{"compound": "K2PbOTe", "space_group": "P-1", "method": "HSE06 hybrid DFT", "calculated Eg [eV]": 2.53}
{"compound": "Ca9Fe2N8 (calcium iron nitride)", "space_group": "C2/m", "method": "HSE06 hybrid DFT", "calculated Eg [eV]": 0.29}